HfNiSi₂ [P4/mmm] | WC | density of states within about 0.2 eV of the Fermi level: 0.459 states/eV per atom | mean Fermi velocity: 5.137 10⁵ m/s
SbTaAs₂Cl₂ [P6̄m2] | DFT (r2SCAN) | density of states within about 0.2 eV of the Fermi level: 0.488 states/eV per atom
CdPbSe₂ [P4mm], P = 2 GPa | DFT-LDA | density of states within about 0.2 eV of the Fermi level: 0.193 states/eV per atom | mean Fermi velocity: 4.899 10⁵ m/s
Sc₂MnBiO₆ [R3] | DFT (PBE) | density of states within about 0.2 eV of the Fermi level: 0.402 states/eV per atom | spin polarisation near the Fermi level: 100 % | largest spin moment on one atom: 3.358 μB